First-principles data

Within r²SCAN with independent particles and HSE06's gap, monoclinic ZnAs2 is found to have a difference in optical absorption threshold between polarizations of 0.72 eV, a high-frequency dielectric constant ε∞ in the independent-particle approximation of 10.78, a theoretical maximum solar cell efficiency for a film 500 nm thick of 27.1 % and an absorption coefficient at 589 nm of 7.41 per μm. Within r²SCAN+rVV10, Nb6PbTe (space group P4/nmm) is found to have a density ρ of 9.24 g/cm³, an energy above the convex hull of competing phases of 48 meV per atom, an atomization energy per atom of 5.83 eV atom⁻¹ and a total density of states (TDOS) at EF of 0.78 per eV per atom.